AuGa in Pnma
functional: LDA
magnetization M: 0.00 Bohr magnetons per atom